Computed values

| crystal | space group | functional | result |
|---|---|---|---|
| V₄SrO₁₀ | P1̄, #2 | r2SCAN+U | energy release (−ΔE) for reaction with water ice 0.00 eV per molecule |
| GaCdCuS₃(512̄) surface | Cm, #8 | r2SCAN | surface energy 0.50 J/m2 |